Calculated properties

With r2SCAN+D3(BJ), we obtain for GaBiSe2Te (P3m1) (+1.6% biaxial strain in the (0001) plane, other dimensions held) an average DOS within approximately ±0.2 eV of the Fermi level of 0.043 states/eV per atom, a strain energy per atom of 4.302 meV per atom and an average in-plane normal stress (+ tensile, − compressive) of 1.613 GPa.
With BEEF-vdW, we obtain for Sn13C (I-4m2) an average DOS within approximately ±0.4 eV of the Fermi level of 0.209 states/eV per atom.